{"formula": "Al₄AsSb₃", "sg": "P4̄m2, #115", "xc": "PBEsol", "orientationally averaged effective hole mass (harmonic average) [m₀]": 0.181, "Hill shear modulus [GPa]": 30.65, "Hill-averaged Young's modulus [GPa]": 78.09, "stiffness matrix element C11 [GPa]": 104.7, "stiffness matrix element C12 [GPa]": 25.25}
{"formula": "rubidium potassium iridium oxide (Rb₂KIrO₆)", "sg": "Fm3̄m, #225", "xc": "PBEsol", "remark": "doubtful", "orientationally averaged effective hole mass (harmonic average) [m₀]": 3.986}
{"formula": "potassium silver zinc oxide (KAgZn₃O₄)", "sg": "Cm, #8", "xc": "r2SCAN", "remark": "doubtful", "orientationally averaged effective hole mass (harmonic average) [m₀]": 1.089}
{"formula": "Na₃AlAsP", "sg": "C2/m, #12", "xc": "PBEsol", "remark": "doubtful", "orientationally averaged effective hole mass (harmonic average) [m₀]": 1.516}
{"formula": "PdSiS₃", "sg": "C2/m, #12", "xc": "LDA", "orientationally averaged effective hole mass (harmonic average) [m₀]": 1.227}
{"formula": "Ca₃NF₃", "sg": "Pm3̄m, #221", "xc": "PBEsol", "orientationally averaged effective hole mass (harmonic average) [m₀]": 0.633, "Hill shear modulus [GPa]": 55.70, "Hill-averaged Young's modulus [GPa]": 135.9, "stiffness matrix element C11 [GPa]": 177.5, "stiffness matrix element C12 [GPa]": 32.38}
{"formula": "Be₃Zn₅S₇Se", "sg": "P3m1, #156", "xc": "PBEsol", "orientationally averaged effective hole mass (harmonic average) [m₀]": 0.426, "Hill shear modulus [GPa]": 39.37, "Hill-averaged Young's modulus [GPa]": 101.7, "stiffness matrix element C11 [GPa]": 132.3, "stiffness matrix element C12 [GPa]": 56.67}
{"formula": "indium aluminum tungsten oxide (InAlWO₆)", "sg": "P3̄1c, #163", "xc": "LDA", "orientationally averaged effective hole mass (harmonic average) [m₀]": 1.730}